Within hybrid DFT (HSE06), CoNPdPt₂ (space group P4/mmm, tetragonal) is found to have an electronic density of states near the Fermi level (within about 0.2 eV) of 0.329 states/eV per atom, a spin polarization near the Fermi level of -26.86 % and a largest atomic spin magnetic moment of 2.527 μ_B.

CaLaNi₂Si₄ (space group Amm2, orthorhombic) was studied in DFT (r2SCAN), where its electronic density of states near the Fermi level (within about 0.2 eV) equals 0.395 states/eV per atom.

Within HSE12s+SOC, Co₂Cu₂In₂TiZr (space group P-4m2, tetragonal) ((110)-plane biaxial strain: +1.6%) is found to have an electronic density of states near the Fermi level (within about 0.2 eV) of 0.407 states/eV per atom, an E(ε) − E(0) of 4.000 meV per atom and an avg. in-plane stress (+ = tension) of 2.562 GPa.

Within DFT-PBEsol, Cd3SeC3 (space group P-6m2) is found to have an electronic density of states near the Fermi level (within about 0.2 eV) of 0.304 states/eV per atom.

Within r²SCAN+SOC, AgCuInSc (space group F-43m, cubic) ((001)-plane biaxial strain: +2%) is found to have an electronic density of states near the Fermi level (within about 0.2 eV) of 0.361 states/eV per atom, a Fermi velocity averaged over the Fermi surface of 6.134 10⁵ m/s, an E(ε) − E(0) of 3.576 meV per atom and an avg. in-plane stress (+ = tension) of 1.586 GPa.

V5RuGa2 (space group P-4m2) was studied in BEEF-vdW, where its electronic density of states near the Fermi level (within about 0.2 eV) equals 1.149 states/eV per atom.

PtTa (space group Pmma, orthorhombic) (+2% [001] uniaxial strain, lateral dimensions fixed) was studied in DFT (r2SCAN), where its electronic density of states near the Fermi level (within about 0.2 eV) equals 0.805 states/eV per atom, its Fermi velocity averaged over the Fermi surface equals 3.897 10⁵ m/s, its E(ε) − E(0) equals 8.570 meV per atom and its σ (uniaxial, tension positive) equals 8.129 GPa.

Within DFT-PBEsol, SrHfPt2 (space group P4/mmm) is found to have an electronic density of states near the Fermi level (within about 0.2 eV) of 0.546 states/eV per atom and a Fermi velocity averaged over the Fermi surface of 5.048 10⁵ m/s.

germanium (space group P2₁/m, monoclinic) was studied in BLYP, where its electronic density of states near the Fermi level (within about 0.2 eV) equals 0.024 states/eV per atom.

GdSSn (space group P4/nmm, tetragonal) was studied in hybrid DFT (HSE06), where its electronic density of states near the Fermi level (within about 0.2 eV) equals 0.332 states/eV per atom, its spin polarization near the Fermi level equals -3.35 % and its largest atomic spin magnetic moment equals 7.030 μ_B.

Within DFT (LDA), CdPbSb₄Sn₂ (space group I-4, tetragonal) ((001)-plane biaxial strain: +1.6%) is found to have an electronic density of states near the Fermi level (within about 0.2 eV) of 0.437 states/eV per atom, an E(ε) − E(0) of 1.463 meV per atom and an avg. in-plane stress (+ = tension) of 0.406 GPa.

Within DFT (r2SCAN), VFeCoGe (space group F-43m) is found to have an electronic density of states near the Fermi level (within about 0.2 eV) of 0.322 states/eV per atom, a Fermi velocity averaged over the Fermi surface of 2.443 10⁵ m/s, a spin polarization near the Fermi level of 80.45 % and a largest atomic spin magnetic moment of 1.212 μ_B.